First-principles data

Calculations on FrRb₄I₅ in #166 with r2SCAN+rVV10 yield a cell volume per atom of 50.7 Å³/atom.
Calculations on La₄N₂S in #12 with r2SCAN yield a volume-normalized absorption cross section of a small nanosphere in water (400–700 nm) of 18 μm²/μm³ and a volume-normalized absorption cross section of a small nanosphere in water (700–1350 nm) of 12 μm²/μm³.